formula, symmetry, system, functional, remark, result
Ni, "Fm-3m, no. 225", "free-standing (111) slab, 0.4 nm thick,, 2 atomic layers thick, [1-21] transport direction, T = 300 K", r2SCAN on rescaled PBEsol geometries, not checked against measurements, ballistic conductance per width 7.86 G₀/nm; ballistic conductance per cross-sectional area 1.52 ×10¹⁵ S/m²; ratio to the bulk's ballistic conductance per area 0.903; ratio to the bulk's conductivity (at the same constant relaxation time) 1.04; share of the ballistic conductance in the majority spin channel 38 %
AuAl2, "Fm-3m, no. 225", "free-standing (100) slab, 2.9 nm thick,, 19 atomic layers, Al-terminated on both sides, T = 300 K, transport along [001]", RPBE on rescaled r2SCAN geometries, not checked against measurements, ballistic conductance per width (Fermi level shifted by -0.2 eV) 27.4 G₀/nm; ballistic conductance per width (Fermi level shifted by -0.1 eV) 27.5 G₀/nm; ballistic conductance per width (Fermi level shifted by +0.1 eV) 28.4 G₀/nm; ballistic conductance per width (Fermi level shifted by +0.2 eV) 26.1 G₀/nm
HfN, "Fm-3m, no. 225", "free-standing (100) slab, 1.35 nm thick,, 6 atomic layers thick, [001] transport direction, T = 300 K", PBEsol + non-self-consistent spin-orbit coupling on rescaled r2SCAN geometries, not checked against measurements, ballistic conductance per width (Fermi level shifted by -0.2 eV) 14.8 G₀/nm; ballistic conductance per width (Fermi level shifted by -0.1 eV) 14.5 G₀/nm; ballistic conductance per width (Fermi level shifted by +0.1 eV) 14.5 G₀/nm; ballistic conductance per width (Fermi level shifted by +0.2 eV) 14.8 G₀/nm
Ru2Si, "Pnma, no. 62", "free-standing (010) slab, 0.2 nm thick,, 1 atom thick, at 300 K, current in the [001] direction", DFT-r2SCAN, "not checked against measurements; magnetic here, unlike the bulk, perhaps spuriously", ballistic conductance per width (Fermi level shifted by -0.2 eV) 1.37 G₀/nm; ballistic conductance per width (Fermi level shifted by -0.1 eV) 1.14 G₀/nm; ballistic conductance per width (Fermi level shifted by +0.1 eV) 1.46 G₀/nm; ballistic conductance per width (Fermi level shifted by +0.2 eV) 2.08 G₀/nm
Cu, "Fm-3m, no. 225", "free-standing (111) slab, 1.24 nm thick,, slab of 6 atomic layers, ordered Cl adlayer (9 atoms/nm²) on the top surface, 300 K, transport along [1-21]", RPBE on rescaled r2SCAN geometries, not checked against measurements; the adsorbed atoms are so close that they probably repel and overlap, ballistic conductance per width (Fermi level shifted by -0.2 eV) 16.9 G₀/nm; ballistic conductance per width (Fermi level shifted by -0.1 eV) 17.2 G₀/nm; ballistic conductance per width (Fermi level shifted by +0.1 eV) 16.2 G₀/nm; ballistic conductance per width (Fermi level shifted by +0.2 eV) 16.9 G₀/nm
RhAl, "Pm-3m, no. 221", "free-standing (111) slab, 0.43 nm thick,, 5 atomic layers, Al-terminated on both sides, T = 300 K, transport along [1-21]", PBEsol on rescaled r2SCAN geometries, not checked against measurements, ballistic conductance per width (Fermi level shifted by -0.2 eV) 6.16 G₀/nm; ballistic conductance per width (Fermi level shifted by -0.1 eV) 4.46 G₀/nm; ballistic conductance per width (Fermi level shifted by +0.1 eV) 4.11 G₀/nm; ballistic conductance per width (Fermi level shifted by +0.2 eV) 3.32 G₀/nm
PdSi, "Pnma, no. 62", "free-standing (010) slab, 0.86 nm thick,, 5 atomic layers thick, [100] transport direction, T = 300 K", DFT-r2SCAN, not checked against measurements, ballistic conductance per width 5.58 G₀/nm; ballistic conductance per cross-sectional area 0.501 ×10¹⁵ S/m²; ratio to the bulk's ballistic conductance per area 0.828; ratio to the bulk's conductivity (at the same constant relaxation time) 0.407
ScAl, "Pm-3m, no. 221", "free-standing (110) slab, 0.24 nm thick,, 1 atom thick, at 300 K, current in the [001] direction", PBEsol on rescaled r2SCAN geometries, not checked against measurements; the relaxation wasn't fully converged, ballistic conductance per width 4.41 G₀/nm; ballistic conductance per cross-sectional area 1.44 ×10¹⁵ S/m²; ratio to the bulk's ballistic conductance per area 3.88; ratio to the bulk's conductivity (at the same constant relaxation time) 3.71; share of the ballistic conductance in the majority spin channel 40 %
Ti, "P6_3/mmc, no. 194", "free-standing (0001) slab, 5.1 nm thick,, 22 atomic layers thick, [11-20] transport direction, T = 300 K", DFT-r2SCAN, "not checked against measurements; magnetic here, unlike the bulk, perhaps spuriously; functionals differ widely on its moments", ballistic conductance per width (Fermi level shifted by -0.2 eV) 34.7 G₀/nm; ballistic conductance per width (Fermi level shifted by -0.1 eV) 35.8 G₀/nm; ballistic conductance per width (Fermi level shifted by +0.1 eV) 45.0 G₀/nm; ballistic conductance per width (Fermi level shifted by +0.2 eV) 58.4 G₀/nm
WSi2, I4/mmm, "free-standing 3.12 nm thick (001) film, 24 atomic layers, both faces Si-terminated and cut 1.29 Å above the next W layer, 300 K, current along [110]", DFT-r2SCAN, not checked against measurements, ballistic conductance per width (Fermi level shifted by -0.2 eV) 11.2 G₀/nm; ballistic conductance per width (Fermi level shifted by -0.1 eV) 8.23 G₀/nm; ballistic conductance per width (Fermi level shifted by +0.1 eV) 8.48 G₀/nm; ballistic conductance per width (Fermi level shifted by +0.2 eV) 9.13 G₀/nm
TiSi2, Cmcm, "free-standing 1.82 nm thick (110) film, 32 atomic layers, both faces Si-terminated and cut 0.40 Å above the next Si layer, 300 K, current along [1-10]", DFT-r2SCAN, not checked against measurements, ballistic conductance per width (Fermi level shifted by -0.2 eV) 3.56 G₀/nm; ballistic conductance per width (Fermi level shifted by -0.1 eV) 3.52 G₀/nm; ballistic conductance per width (Fermi level shifted by +0.1 eV) 5.40 G₀/nm; ballistic conductance per width (Fermi level shifted by +0.2 eV) 5.88 G₀/nm
NiSi, "Pnma, no. 62", "free-standing (100) slab, 1.28 nm thick,, 20 atomic planes, both sides ending in Si 0.87 Å above the adjacent Ni plane as cut, ordered Cl overlayer adsorbed on the upper side at 5.4 atoms nm⁻², current in the [001] direction at 300 K", PBEsol on rescaled r2SCAN geometries, not checked against measurements, ballistic conductance per width (Fermi level shifted by -0.2 eV) 5.64 G₀/nm; ballistic conductance per width (Fermi level shifted by -0.1 eV) 5.27 G₀/nm; ballistic conductance per width (Fermi level shifted by +0.1 eV) 5.53 G₀/nm; ballistic conductance per width (Fermi level shifted by +0.2 eV) 6.45 G₀/nm
Ru2Al3, I4/mmm, "free-standing 0.66 nm thick (101) film, 11 atomic layers, both faces Al-terminated and cut 0.58 Å above the next Al layer, 300 K, current along [1-1-1]", DFT-r2SCAN, not checked against measurements, ballistic conductance per width (Fermi level shifted by -0.2 eV) 3.48 G₀/nm; ballistic conductance per width (Fermi level shifted by -0.1 eV) 3.40 G₀/nm; ballistic conductance per width (Fermi level shifted by +0.1 eV) 3.08 G₀/nm; ballistic conductance per width (Fermi level shifted by +0.2 eV) 2.77 G₀/nm
Os2Al3, "I4/mmm, no. 139", "free-standing (001) slab, 0.71 nm thick,, [010] transport at 300 K, 5 atomic layers, two Al-terminated surfaces with an as-cut outer Al–Os interlayer distance of 1.26 Å", RPBE on rescaled r2SCAN geometries, not checked against measurements, ballistic conductance per width (Fermi level shifted by -0.2 eV) 7.03 G₀/nm; ballistic conductance per width (Fermi level shifted by -0.1 eV) 5.36 G₀/nm; ballistic conductance per width (Fermi level shifted by +0.1 eV) 4.22 G₀/nm; ballistic conductance per width (Fermi level shifted by +0.2 eV) 3.95 G₀/nm
NbP, "I4_1md, no. 109", "free-standing (100) slab, 0.67 nm thick,, slab of 4 atomic layers, ordered O adlayer (2.6 atoms/nm²) on the top surface, 300 K, transport along [001]", PBEsol on rescaled r2SCAN geometries, not checked against measurements; functionals differ widely on its moments, ballistic conductance per width (Fermi level shifted by -0.2 eV) 1.13 G₀/nm; ballistic conductance per width (Fermi level shifted by -0.1 eV) 1.63 G₀/nm; ballistic conductance per width (Fermi level shifted by +0.1 eV) 2.02 G₀/nm; ballistic conductance per width (Fermi level shifted by +0.2 eV) 1.59 G₀/nm
PtAl, "P2_13, no. 198", "free-standing (100) slab, 0.73 nm thick,, 6 atomic layers, Al/Pt termination on both surfaces, each cut 0.92 Å above the next Al/Pt layer, ordered O adlayer on the top surface at 4.2 atoms/nm², T = 300 K, transport along the higher-conductance in-plane <100> direction", PBEsol + non-self-consistent spin-orbit coupling on rescaled r2SCAN geometries, not checked against measurements, ballistic conductance per width (Fermi level shifted by -0.2 eV) 2.97 G₀/nm; ballistic conductance per width (Fermi level shifted by -0.1 eV) 2.92 G₀/nm; ballistic conductance per width (Fermi level shifted by +0.1 eV) 2.46 G₀/nm; ballistic conductance per width (Fermi level shifted by +0.2 eV) 1.86 G₀/nm
Al2Sc, Fd-3m, "free-standing 2.84 nm thick (111) film, 25 atomic layers, both faces Al-terminated and cut 1.64 Å above the next Sc layer, 300 K, current along [10-1]", PBEsol on rescaled r2SCAN geometries, not checked against measurements, ballistic conductance per width 15.6 G₀/nm; ballistic conductance per cross-sectional area 0.429 ×10¹⁵ S/m²; ratio to the bulk's ballistic conductance per area 0.787; ratio to the bulk's conductivity (at the same constant relaxation time) 0.633
OsSi, "Pm-3m, no. 221", "free-standing (100) slab, 0.44 nm thick,, 3 atomic layers, Si-terminated on both sides, T = 300 K, transport along [011]", RPBE on rescaled r2SCAN geometries, not checked against measurements, ballistic conductance per width 4.98 G₀/nm; ballistic conductance per cross-sectional area 0.867 ×10¹⁵ S/m²; ratio to the bulk's ballistic conductance per area 1.80; ratio to the bulk's conductivity (at the same constant relaxation time) 0.932
Co, "Fm-3m, no. 225", "free-standing (111) slab, 4 nm thick,, 20 atomic layers thick, [1-21] transport direction, T = 300 K", r2SCAN on rescaled PBEsol geometries, not checked against measurements; a lower magnetic state may have been missed, ballistic conductance per width 56.4 G₀/nm; ballistic conductance per cross-sectional area 1.08 ×10¹⁵ S/m²; ratio to the bulk's ballistic conductance per area 0.850; ratio to the bulk's conductivity (at the same constant relaxation time) 0.861; share of the ballistic conductance in the majority spin channel 49 %
NbAs, I41md, "free-standing 0.69 nm thick (100) film, 4 atomic layers, with 2.4 N atoms/nm² adsorbed in an ordered layer on the top face, 300 K, current along [001]", PBEsol + non-self-consistent spin-orbit coupling on rescaled r2SCAN geometries, "not checked against measurements; functionals differ widely on its moments; run without spin, though it may be magnetic", ballistic conductance per width 0.903 G₀/nm; ballistic conductance per cross-sectional area 0.102 ×10¹⁵ S/m²; ratio to the bulk's ballistic conductance per area 5.07; ratio to the bulk's conductivity (at the same constant relaxation time) 1.45; ratio to the clean film's ballistic conductance (along the same crystal direction) 0.445
Pt2Al3, "P-3m1, no. 164", "free-standing (10-10) slab, 0.8 nm thick,, 7 atomic layers, Al-terminated on both sides, T = 300 K, transport along [1-210]", RPBE on rescaled r2SCAN geometries, not checked against measurements, ballistic conductance per width 2.77 G₀/nm; ballistic conductance per cross-sectional area 0.264 ×10¹⁵ S/m²; ratio to the bulk's ballistic conductance per area 0.558; ratio to the bulk's conductivity (at the same constant relaxation time) 0.443
ZrSi2, "Cmcm, no. 63", "free-standing (010) slab, 0.99 nm thick,, [100] transport at 300 K, 6 atomic layers, two Si-terminated surfaces with an as-cut outer Si–Zr interlayer distance of 2.14 Å", PBEsol + non-self-consistent spin-orbit coupling on rescaled r2SCAN geometries, not checked against measurements, ballistic conductance per width (Fermi level shifted by -0.2 eV) 11.4 G₀/nm; ballistic conductance per width (Fermi level shifted by -0.1 eV) 11.4 G₀/nm; ballistic conductance per width (Fermi level shifted by +0.1 eV) 9.73 G₀/nm; ballistic conductance per width (Fermi level shifted by +0.2 eV) 8.14 G₀/nm
Ag, "Fm-3m, no. 225", "free-standing (111) slab, 0.71 nm thick,, slab of 3 atomic layers, ordered H adlayer (6.9 atoms/nm²) on the top surface, 300 K, transport along [10-1]", DFT-r2SCAN, not checked against measurements; the adsorbed layer is unstable against desorbing as molecules, ballistic conductance per width (Fermi level shifted by -0.2 eV) 4.82 G₀/nm; ballistic conductance per width (Fermi level shifted by -0.1 eV) 4.73 G₀/nm; ballistic conductance per width (Fermi level shifted by +0.1 eV) 4.78 G₀/nm; ballistic conductance per width (Fermi level shifted by +0.2 eV) 5.31 G₀/nm
Pt2Si, "I4/mmm, no. 139", "free-standing (101) slab, 0.33 nm thick,, [1-1-1] transport at 300 K, 3 atomic layers, two Pt-terminated surfaces with an as-cut outer Pt–Si interlayer distance of 0.82 Å", PBEsol on rescaled r2SCAN geometries, not checked against measurements, ballistic conductance per width 3.63 G₀/nm; ballistic conductance per cross-sectional area 0.859 ×10¹⁵ S/m²; ratio to the bulk's ballistic conductance per area 1.06; ratio to the bulk's conductivity (at the same constant relaxation time) 0.740